Simulation summary

- AlW2MoO8 (space group P2/c): r2SCAN+U maximum integrated spin magnetization within an atomic sphere 1.67 μB, energy difference E_non-AM − E_AM between the most stable non-altermagnetic and altermagnetic orders -29 meV per magnetic atom
- Cs2IBr (space group R-3m): r2SCAN+rVV10 cesium 5p occupation number per atom 6.0, centre of gravity of the occupied Cs 5p states with respect to the top of the valence band -6.76 eV, iodine 5p occupation number per atom 5.8, centre of gravity of the occupied I 5p states with respect to the top of the valence band -0.23 eV, bromine 4p occupation number per atom 5.8, centre of gravity of the occupied Br 4p states with respect to the top of the valence band -0.80 eV
- RaMn2O4 (space group No. 11): r2SCAN+U convex hull distance ΔE_hull 22 meV per atom, crystal density 6.53 g/cm³, formation energy with SOC -2.318 eV/atom
- Mg2PtAl3 (space group No. 194): DFT (r2SCAN) bare intraband plasma frequency ħω_p 5.23 eV, lowest principal unscreened plasma frequency 4.90 eV, lowest-energy plasmon 16.52 eV, α_s (opaque sample) 37 %, luminous transmittance T_lum for a 10 nm thin film 15 %, bandwidth of hyperbolic dispersion 0.00 eV
- CuAu4Zn4 (space group No. 139): DFT (r2SCAN) average Bader volume per Cu atom 12.1 Å^3, average Bader volume per Au atom 19.4 Å^3, average Bader volume per Zn atom 11.8 Å^3
- PmPaSe4 (space group C2/m): r2SCAN+rVV10 closest Pa–Se contact distance 2.73 Å, closest Pm–Se contact distance 2.92 Å
- Ca6Al2N (space group No. 139): DFT (r2SCAN) wavelength of the reflectance dip 480 nm, reflectance R(λ_dip) 40 %
- CsBiMo2O8 (space group No. 147): DFT (r2SCAN) electron band mass 3.00 m0